First-principles data

Q: What does r²SCAN give for the (11-20) facet of Al2BP2As (space group P3m1, trigonal) (slab thickness = 7.4 Å)?
A: The E_vac − E_CBM is 4.4 eV.